First-principles data

Formula, Symmetry, System, Theory, Result
C6H10Cu2N20, P21/c, "(010) surface, ending in H over NH2", r2SCAN+rVV10, surface energy σ 0.2 J/m2
Ag2CdSiTeSe3, Cm, Cd vacancy (VCd), r2SCAN+rVV10 with HSE06 band edges, number of unpaired spins in charge state 0 0.00; number of unpaired spins in charge state -1 1; number of unpaired spins in charge state -2 0.00
ZnGexSi1−xP2 (x = 0.625), I-42d, random alloy, HSE06, calculated band gap in the presence of spin-orbit coupling 1.93 eV; calculated Eg (direct) 2.00 eV; calculated bowing parameter b of the energy gap 0.08 eV
GaAlTe3, Cc, Si on Al's site, HSE06, transition level ε(-1/+1) measured from the VBM 1.08 eV; transition level ε(-1/+1) measured down from the CBM 0.33 eV
Rb3Tl2I5, C2/m, Pb on Tl's site, r2SCAN+rVV10 with HSE06 band edges, number of unpaired spins in charge state +1 0.00; number of unpaired spins in charge state 0 1; number of unpaired spins in charge state -1 2; number of unpaired spins in charge state -2 1
HfN0.733C0.267, Fm-3m, random alloy, r2SCAN, V/N 12 Å3/atom
La2O2Se, P-3m1, "(0001)-oriented surface, O-terminated, with La beneath, from the bulk band edges", HSE06, IP 4.9 eV
CaV4O10, Pmm2, -, r2SCAN, formation energy from the elements -2.7 eV atom⁻¹
ordered Hf0.5Zr0.5O2, P4/nbm, "(100)-oriented surface, terminated by 2 O, with HfZr beneath", r2SCAN, change in distance of the outermost O atoms from the slab midplane on relaxation -0.11 Å
Ge7Si25, P1, "(001)-oriented surface, Ge2Si2-terminated, with 4 Si beneath, from the bulk band edges", r2SCAN, IP 4.9 eV
alpha-SnO, P4/nmm, K-vacancy pair (KSn–VO), r2SCAN, lowest energy found at a separation of 4.24 Å relative to the nearest-neighbor pair (charge state +1) 0.38 eV; lowest energy found at a separation of 4.41 Å relative to the nearest-neighbor pair (charge state +1) 0.01 eV
HgGa4Sb4Te, R3m, "antisite Sb on the Te sublattice (SbTe), under the most favorable growth conditions for the defect", r2SCAN+rVV10 with HSE06 band edges, formation energy (EF = Eg/2) 0.48 eV